Computed values

TaN (No. 187), Pt_i migration by r²SCAN (remark: not checked against measurements; a lower path may be missing) => migration barrier within the (001) plane 3.04 eV, Em (3D), upper bound 4.46 eV, transition-state solution energy of Pt, highest saddle, vs. elemental bulk Pt 15.15 eV, activation energy for migration as a true interstitial, with no stop on a host atom's site 1.67 eV
theta-Al2O3, diffusion of aluminum-site scandium via aluminum vacancies, path: the lowest for long-range travel along one line, charge -3 by HSE (remark: not checked against measurements) => migration barrier 2.52 eV
Mo3Al (Pm-3n), Ti migration by the vacancy mechanism, on Mo's site, paired with a vacancy of Mo by PBEsol on r2SCAN geometries (remark: not checked against measurements; an upper bound; activation energies built on it missed their lab check) => barrier to long-range 3D migration 3.51 eV, energy of the highest solute–vacancy exchange transition state above the lowest-energy solute–vacancy pair 2.92 eV
CuAl2 (No. 140), cadmium diffusion via vacancies, on the Al sublattice, in a pair with one Al vacancy by r²SCAN (remark: not checked against measurements; an upper bound; activation energies built on it missed their lab check) => migration energy along [001] 0.97 eV, upper-bound migration barrier for diffusion in the (110) plane 1.00 eV, Em (3D), upper bound 1.32 eV, energy of the highest solute–vacancy exchange transition state above the lowest-energy solute–vacancy pair 0.94 eV
TiSi2 (Cmcm), Ga migration by the interstitial mechanism, axes a < c < b by PBEsol on r2SCAN geometries (remark: not checked against measurements) => migration energy along [100] 1.11 eV, migration barrier within the (010) plane 1.17 eV, barrier to long-range 3D migration 2.24 eV, transition-state solution energy of Ga, highest saddle, vs. elemental bulk Ga 5.43 eV, energy cost of the true interstitial over the most stable form, where it replaces a host atom on its site 0.37 eV, activation energy for migration as a true interstitial, with no stop on a host atom's site 2.00 eV
Ni3Si (No. 221), gold diffusion via vacancies, on the Ni sublattice, in a pair with one Ni vacancy by PBEsol on r2SCAN geometries (remark: not checked against measurements; an upper bound; activation energies built on it missed their lab check) => barrier to long-range 3D migration 1.31 eV, energy of the highest solute–vacancy exchange transition state above the lowest-energy solute–vacancy pair 0.67 eV
RuSi (No. 221), niobium diffusion via vacancies, on the Si sublattice, in a pair with one Si vacancy by PBEsol on r2SCAN geometries (remark: not checked against measurements; activation energies built on it missed their lab check) => barrier to long-range 3D migration 4.09 eV, energy of the highest solute–vacancy exchange transition state above the lowest-energy solute–vacancy pair 4.09 eV
W (No. 229), bismuth diffusion via vacancies, on the W sublattice, in a pair with one W vacancy by optB86b-vdW on r2SCAN geometries (remark: not checked against measurements) => barrier to long-range 3D migration 2.42 eV, energy of the highest solute–vacancy exchange transition state above the lowest-energy solute–vacancy pair 0.21 eV, binding energy of the solute–vacancy pair (positive values mean binding) 1.27 eV
MoC (No. 187), Re_i migration by RPBE on r2SCAN geometries (remark: not checked against measurements) => migration barrier within the (001) plane 2.43 eV, Em (3D), upper bound 3.59 eV, transition-state solution energy of Re, highest saddle, vs. elemental bulk Re 11.30 eV, energy cost of the true interstitial over the most stable form, where it replaces a host atom on its site 0.20 eV, activation energy for migration as a true interstitial, with no stop on a host atom's site 2.23 eV
Ti5Si3 (P63/mcm), Ge migration by the interstitial mechanism by optB86b-vdW on r2SCAN geometries (remark: not checked against measurements) => migration energy along [001] 2.42 eV, Em (3D), upper bound 5.02 eV, transition-state solution energy of Ge, highest saddle, vs. elemental bulk Ge 2.10 eV, energy cost of the true interstitial over the most stable form, where it replaces a host atom on its site 0.07 eV, activation energy for migration as a true interstitial, with no stop on a host atom's site 2.35 eV
diffusion of the pair of substitutional Ru and a vacancy on Ni sites along the (011) twin boundary in MnP-type NiSi by RPBE (remark: not checked against measurements) => migration barrier along [100] 2.39 eV, migration barrier along [01-1] 2.39 eV, minimum migration barrier over directions, relative to the bulk value -0.24 eV, migration barrier in the easiest direction minus the bulk's, plus the segregation energy -0.51 eV
diffusion of the Si vacancy along the coincidence interface of C54 TiSi2(001) with N-terminated TiN(111), surface unit cell ratio 7:19, rotation angle 4.2°, TiN strain -3.1% and -3.6%, axis convention a < b < c by GGA-PBEsol (remark: the same calculation in r2SCAN missed its lab check; an idealized interface) => migration barrier along [110] 1.29 eV, in-plane diffusion barrier normal to [110] 1.29 eV, minimum migration barrier over directions, relative to the bulk value 0.81 eV, migration barrier in the easiest direction minus the bulk's, plus the segregation energy -2.28 eV
Zr (No. 194), lanthanum diffusion via vacancies, on the Zr sublattice, in a pair with one Zr vacancy by PBEsol on r2SCAN geometries (remark: not checked against measurements) => barrier to long-range 3D migration 0.80 eV, energy of the highest solute–vacancy exchange transition state above the lowest-energy solute–vacancy pair 0.83 eV, binding energy of the solute–vacancy pair (positive values mean binding) 0.47 eV
diffusion of the pair of substitutional Mg and a vacancy on Al sites in bulk L12 Al3Sc by GGA-PBEsol (remark: not checked against measurements) => migration energy 1.02 eV
CoSi2 (No. 225), lanthanum diffusion via vacancies, on the Si sublattice, in a pair with one Si vacancy by RPBE on r2SCAN geometries (remark: not checked against measurements; a structure wasn't relaxed in its final electronic state; an upper bound; activation energies built on it missed their lab check) => barrier to long-range 3D migration 3.35 eV
MoSi2 (No. 139), interstitial silicon by RPBE (remark: the same calculation in r2SCAN missed its lab check on diffusion in compounds; a lower path may exist) => migration energy along the c axis 2.42 eV
TiC (No. 225), Cd_i migration by PBEsol on r2SCAN geometries (remark: not checked against measurements) => barrier to long-range 3D migration 4.78 eV, transition-state solution energy of Cd, highest saddle, vs. elemental bulk Cd 12.81 eV, energy cost of the true interstitial over the most stable form, where it replaces a host atom on its site 4.03 eV, activation energy for migration as a true interstitial, with no stop on a host atom's site 0.99 eV
α-quartz GeO2 (P3121), Ga migration by the interstitial mechanism, path: the lowest for long-range travel along one line, charge +3 by HSE (remark: not checked against measurements) => migration barrier 0.39 eV
Ti2AlN (No. 194), lithium diffusion via vacancies, on the Al sublattice, in a pair with one Al vacancy by RPBE on r2SCAN geometries (remark: not checked against measurements; activation energies built on it missed their lab check) => migration barrier within the (001) plane 0.74 eV, energy of the highest solute–vacancy exchange transition state above the lowest-energy solute–vacancy pair 0.64 eV
diffusion of the pair of substitutional Cl and a vacancy on Ru sites in bulk RuAl by r²SCAN (remark: this method missed its lab check) => migration energy 2.29 eV
diffusion of the pair of substitutional Ge and a vacancy on Ni sites in bulk CsCl-type NiAl by RPBE (remark: not checked against measurements) => migration energy 2.45 eV
NbB2 (P6/mmm), Ni migration by the vacancy mechanism, on Nb's site, paired with a vacancy of Nb by RPBE on r2SCAN geometries (remark: not checked against measurements; activation energies built on it missed their lab check) => migration barrier within the (001) plane 4.57 eV, Em (3D), upper bound 7.11 eV, energy of the highest solute–vacancy exchange transition state above the lowest-energy solute–vacancy pair 4.57 eV
Ru (No. 194), potassium diffusion via vacancies, on the Ru sublattice, in a pair with one Ru vacancy by optB86b-vdW on r2SCAN geometries (remark: not checked against measurements) => barrier to long-range 3D migration 2.60 eV, energy of the highest solute–vacancy exchange transition state above the lowest-energy solute–vacancy pair 2.60 eV, binding energy of the solute–vacancy pair (positive values mean binding) 1.51 eV
OsAl (No. 221), tin diffusion via vacancies, on the Al sublattice, in a pair with one Al vacancy by r²SCAN (remark: not checked against measurements; an upper bound; activation energies built on it missed their lab check) => barrier to long-range 3D migration 4.31 eV, energy of the highest solute–vacancy exchange transition state above the lowest-energy solute–vacancy pair 3.92 eV
zinc-blende GaP (F-43m), Ni migration by the interstitial mechanism, path: the lowest for long-range travel, charge 0 by HSE (remark: not checked against measurements) => migration barrier 0.64 eV, pressure derivative of the migration barrier, dE_m/dP -1.1 Å3, biaxial strain sensitivity of the activation energy for migration, (001) plane, tension positive, signed minimum over orientations 2 meV/%, highest slope of migration energy vs. tensile biaxial strain in the (001) plane among hop orientations 17 meV/%, min. dE_m/dε over orientations (uniaxial stress ∥ [110], tensile ε > 0) -8 meV/%, maximum strain derivative of the migration barrier over orientations, uniaxial stress along [110] (tensile strain positive) 24 meV/%
diffusion of the O interstitial or interstitialcy along the Σ5 (210)[001] symmetric tilt grain boundary in rock-salt TiN by r²SCAN (remark: not checked against measurements) => migration barrier along [001] 0.69 eV, migration barrier along [1-20] 3.27 eV, minimum migration barrier over directions, relative to the bulk value -0.37 eV, migration barrier in the easiest direction minus the bulk's, plus the segregation energy -5.79 eV
Ta4N5 (No. 87), Li_i migration by r²SCAN (remark: not checked against measurements; the whole cell distorts, so it may depend on the cell's size; a lower path may be missing) => migration energy along [001] 5.32 eV, Em (3D), upper bound 5.40 eV, transition-state solution energy of Li, highest saddle, vs. elemental bulk Li 4.15 eV
diffusion of the W vacancy along the (112)[1-10] symmetric tilt grain boundary in C11b WSi2 by GGA-PBEsol (remark: not checked against measurements; may depend on the cell's width) => migration barrier along [11-1] 3.65 eV, minimum migration barrier over directions, relative to the bulk value -2.38 eV, migration barrier in the easiest direction minus the bulk's, plus the segregation energy -3.26 eV
NiSi2 (No. 225), sodium diffusion via vacancies, on the Si sublattice, in a pair with one Si vacancy by optB86b-vdW on r2SCAN geometries (remark: not checked against measurements; activation energies built on it missed their lab check) => barrier to long-range 3D migration 1.32 eV, energy of the highest solute–vacancy exchange transition state above the lowest-energy solute–vacancy pair 1.32 eV
RhAl (No. 221), iron diffusion via vacancies, on the Al sublattice, in a pair with one Al vacancy by RPBE on r2SCAN geometries (remark: not checked against measurements; activation energies built on it missed their lab check) => barrier to long-range 3D migration 2.36 eV, energy of the highest solute–vacancy exchange transition state above the lowest-energy solute–vacancy pair 2.36 eV
Ti2CN (No. 141), scandium diffusion via vacancies, atomically ordered alloy, impurity substituting for titanium and paired with a vacant titanium site by r²SCAN (remark: not checked against measurements; activation energies built on it missed their lab check) => barrier to long-range 3D migration 4.53 eV, energy of the highest solute–vacancy exchange transition state above the lowest-energy solute–vacancy pair 4.38 eV
IrAl (No. 221), platinum diffusion via vacancies, on the Ir sublattice, in a pair with one Ir vacancy by r²SCAN (remark: not checked against measurements; the ideal crystal is unstable in this method; an upper bound; activation energies built on it missed their lab check) => barrier to long-range 3D migration 4.98 eV, energy of the highest solute–vacancy exchange transition state above the lowest-energy solute–vacancy pair 3.78 eV